When cubic Ag2InTa (space group F-43m, cubic) is calculated with DFT (PBEsol) (remark: doubtful: two programs disagree under PBEsol), the phonon-limited resistivity at 300 K is 31.9 μΩ cm.

When tetragonal lead metatantalate (PbTa2O6) (space group P4/mmm, tetragonal) is calculated with DFT (r2SCAN), the lattice constant a is 3.945 Å, the lattice constant c is 8.009 Å, the density is 8.859 g/cm³, the mean distance to the nearest neighbour is 2.054 Å, the shortest distance from Pb to its first shell of neighbours is 2.748 Å and the longest distance from Pb to its first shell of neighbours is 2.790 Å.

We ran MACE-MPA-0 (machine-learned potential) on tetragonal P4SiSnZn2 (space group I-4, tetragonal) and found that its formation energy is -0.26 eV/atom.

When tetragonal CaRh2Sc (space group P4/mmm, tetragonal) is calculated with DFT (PBEsol), the resistivity times mean free path, ρλ (along c) is 13.66 10⁻¹⁶ Ω m², the Poisson's ratio (Hill average) is 0.316, the longitudinal speed of sound in a polycrystal is 4.859 km/s, the transverse speed of sound in a polycrystal is 2.519 km/s and the elastic Debye temperature is 322.9 K.

We ran DFT (r2SCAN) on NiAs-type niobium monosulfide (space group P63/mmc, hexagonal) (-1.5% (10-10) biaxial strain) and found that its lowest optical phonon at the zone centre (negative if imaginary) is 148.9 cm⁻¹.

When tetragonal CuO2Sr is calculated with RPA@r2SCAN, the formation energy is -1.91 eV/atom.

We ran PET-OMAD-S (machine-learned potential) on V4ZnC2P (space group P-6m2) and found that its elastic constant C44 is 130.9 GPa, its Poisson's ratio (Hill average) is 0.256, its longitudinal speed of sound in a polycrystal is 7.248 km/s, its transverse speed of sound in a polycrystal is 4.152 km/s and its elastic Debye temperature is 614.1 K.

When Pt2GeO6 (space group C2/m) is calculated with DFT (r2SCAN) (remark: doubtful: it includes the strain energy of another functional's geometry), the formation energy is -0.95 eV/atom.

We ran PET-MAD-S 1.6 (machine-learned potential) on tetragonal C3N3TaTi5 (space group P4mm, tetragonal) and found that its formation energy is -1.47 eV/atom.

When hexagonal PdSbSr (space group P-6m2, hexagonal) is calculated with DFT (PBEsol) (remark: without LO-TO splitting), the highest zone-center phonon frequency is 197 cm-1.

We ran SevenNet-l3i5 (machine-learned potential) on CdIn4Sb4Se (space group R3m) and found that its formation energy is -0.22 eV/atom.

We ran DFT (PBEsol) on trigonal Co2Ge2Pb (space group P-3m1, trigonal) and found that its lowest optical phonon at the zone centre (negative if imaginary) is 30.57 cm⁻¹.

When rhombohedral Al6O12W (space group R-3, rhombohedral) (at a pressure of 4 GPa) is calculated with DFT (PBEsol), the volume is 8.9 Å³/atom.

When tetragonal AgInMnZn (space group P4mm, tetragonal) is calculated with hybrid DFT (HSE06), the net magnetic moment is 1.02 μB/atom.

We ran DFT (r2SCAN) on orthorhombic GeIn2SnSr3 (space group Imm2, orthorhombic) (in the unit cell of Sr3Al2SnGe) and found that its mean distance to the nearest neighbour is 2.966 Å and its mean distance from the In site to its 3 nearest neighbours is 2.699 Å.

When rhombohedral Mg2STe4Zn3 (space group R3m, rhombohedral) is calculated with DFT (r2SCAN), the volume is 28.3 Å³/atom.

When tetragonal AuCl6Cs2Cu (space group I4/mmm, tetragonal) is calculated with DFT (r2SCAN) (remark: doubtful: two programs disagree under PBEsol), the calculated smallest direct gap is 0.520 eV.

We ran DFT (r2SCAN) on orthorhombic BaCdF6Sr (space group Imm2, orthorhombic) and found that its lowest optical phonon at the zone centre (negative if imaginary) is 76.06 cm⁻¹, its mean electronic relative permittivity is 2.361 and its long-wavelength refractive index (mean over directions) is 1.537.

When GeTe2 (space group P-3m1) (on the lattice of PtTe2) is calculated with hybrid DFT (HSE06), the lowest optical phonon at the zone centre (negative if imaginary) is 123.3 cm⁻¹.

When rock-salt NaBr (space group Fm-3m) (at 6 GPa) is calculated with GW (G0W0 from PBEsol), the calculated band gap is 7.30 eV. Experiment gives NaBr (Fm-3m) at ambient pressure a band gap of 7.7 eV (single crystal).

We ran evGW0@r2SCAN on monoclinic Li5O4Tl (space group P2/m, monoclinic) and found that its calculated smallest direct gap is 4.246 eV.

When cubic BeCd3Te4 (space group P-43m, cubic) is calculated with DFT (r2SCAN), the calculated band gap is 1.69 eV.

We ran DFT (LDA) on tetragonal Al4IrMo2Ru5 (space group I4/mmm, tetragonal) and found that its density of states within about 0.4 eV of the Fermi level is 0.488 states/eV per atom.

When orthorhombic C2TaW (space group Pmm2, orthorhombic) is calculated with hybrid DFT (HSE06), the formation energy is -0.20 eV/atom.

We ran PET-MAD-S 1.6 (machine-learned potential) on orthorhombic CuLaPtY (space group Amm2, orthorhombic) (remark: without LO-TO splitting) and found that its highest zone-center phonon frequency is 149 cm-1.

We ran r2SCAN+D3(BJ)-ATM on Sr2NF (space group Fd-3m) and found that its mean electron effective mass is 0.39 m_e.

We ran DFT (LDA) on tetragonal BeOsSi (space group I4mm, tetragonal) and found that its calculated smallest direct gap is 1.444 eV.

We ran hybrid DFT (HSE06) on orthorhombic GeSi2Sn3 (space group Imm2, orthorhombic) and found that its volume is 27.6 Å³/atom.

When monoclinic Ba2O2Sb2Te3 (space group C2/m, monoclinic) is calculated with DFT (PBEsol) (remark: doubtful), the hole mass (harmonic mean over directions) is 0.236 m_e.

We ran DFT (PBEsol) on PtZnGa (space group P-62m) and found that its volume is 15.0 Å³/atom.

When K2HfRuO6 (space group Fm-3m) is calculated with hybrid DFT (HSE06) (remark: doubtful: the cells may be in different spin or electronic states, so their differences needn't come from the stated change), the calculated band gap is 0.00 eV.

When rhombohedral niobium phosphide (NbP) (space group R3m, rhombohedral) is calculated with DFT (PBEsol), the resistivity times mean free path, ρλ (in the basal plane) is 10.65 10⁻¹⁶ Ω m² and the resistivity times mean free path, ρλ (along c) is 13.89 10⁻¹⁶ Ω m².